DFT results

We ran r2SCAN+rVV10 on the etch step *RuCl + *Cl → RuCl2(g) (the Ru is an adatom, and takes Cl from the terrace) on RuAl(110) with 1.0 Cl per nm² on its terrace (1.00 nm² cell) (remark: not checked against measurements; a higher saddle may lie on the way; a lower path may exist; its electronic state is in doubt; r2SCAN+rVV10's magnetism here may be an artefact; the open-shell product is less sure) and found that its overall activation energy with desorption included, taken as the largest climb from any state to a later one is 4.82 eV.